Computed values

According to a mean-field microkinetic model on rev-vdW-DF2 (worse than guessing on published processes), ZrBr4/AlI3/H2 thermal ALD of ZrAl3 on Al-terminated D0₂₃ ZrAl3(110) (doses: 10 Pa for 2 s then 100 Pa for 10 s then 100 Pa for 10 s, with 5 s purges) (remark: this model missed its lab check; saturation is unsure, as dense layers rebuild the surface; etching; that may be false, as this functional puts deposition too far uphill; the amount may depend on the film's assumed reach) has a net Al gain per ALD cycle at a substrate temperature of 400 °C of -11 atoms/nm² and a net Zr gain per ALD cycle at a substrate temperature of 400 °C of -3.8 atoms/nm². According to a mean-field microkinetic model on RPBE//rev-vdW-DF2 (worse than guessing on published processes), thermal ALD of CuAl on Al/Cu-terminated η2-CuAl(001) (axes b < c < a) from Cu(acac)2, then AlI3, then H2 (doses: 10 Pa for 2 s then 100 Pa for 10 s then 100 Pa for 10 s, with 5 s purges, acac: acetylacetonate) (remark: this model missed its lab check; growth from the precursor alone may be false; the precursor already loosens a ligand as it lands; the model has no sink for the precursor's carbon, so any that stays limits growth; saturation is unsure, as dense layers rebuild the surface; no growth of CuAl, with solid Al2O3 favoured; that may be false, as this functional puts deposition too far uphill; not yet steady) has a net Al gain per ALD cycle at a substrate temperature of 200 °C of -0.014 atoms/nm² and a net Cu gain per ALD cycle at a substrate temperature of 200 °C of -0.013 atoms/nm².